Calculated properties

Within HSE06+D3, a two-dimensional crystal of BSe (parallel bilayer, Se-on-B stacking) is found to have a calculated smallest direct gap of 4.007 eV and an interlayer binding energy of the bilayer of 0.215 J/m².

Within r2SCAN+D3(BJ), a two-dimensional crystal of NiO2 (two monolayers stacked with a 180° twist, oxygen above nickel) is found to have a calculated smallest direct gap of 1.803 eV.

Within HSE12s, a two-dimensional crystal of SrH2S2 (parallel bilayer, H-on-S stacking) is found to have a calculated smallest direct gap of 4.876 eV.

Within HSE06+D3, a two-dimensional crystal of GaSe (bilayer, 180° twist, Se on top of Se) is found to have a calculated smallest direct gap of 2.503 eV and an interlayer binding energy of the bilayer of 0.136 J/m².

Within HSE06+D3(BJ), a sheet of SnHgSe2 is found to have a calculated smallest direct gap of 0.886 eV.

A two-dimensional crystal of GaTeSiAs (bilayer, parallel stacking, Te over Te) was studied in HSE12, where its calculated smallest direct gap equals 1.710 eV.

Within HISS, a two-dimensional crystal of VSe2H (parallel bilayer, Se-on-V stacking) is found to have a calculated smallest direct gap of 2.837 eV.

Within HSE06 hybrid DFT, a two-dimensional crystal of PbAt2 (bilayer, 180° twist, At on top of At) is found to have a calculated smallest direct gap of 2.737 eV.

A two-dimensional crystal of Sb2SSe2 (bilayer, 180° twist, Se on top of Se) was studied in HSE06+D3, where its calculated smallest direct gap equals 0.943 eV and its interlayer binding energy of the bilayer equals 0.156 J/m².

Within r2SCAN+D3(BJ), a two-dimensional crystal of ZrSeHI (parallel bilayer, Se-on-H stacking) is found to have a calculated smallest direct gap of 0.565 eV.

Within HLE17, a two-dimensional crystal of GeP is found to have a calculated smallest direct gap of 2.317 eV.

A two-dimensional crystal of SiS2 (bilayer, 180° twist, S on top of S) was studied in DFT-LDA, where its calculated smallest direct gap equals 1.843 eV.